r2SCAN+rVV10 gives GaPd$_2$Ba (Pmmn) a formation energy of -0.72 eV/atom.

r2SCANh predicts that CuCaO$_2$Br (I4mm) has a formation energy of -1.50 eV/atom.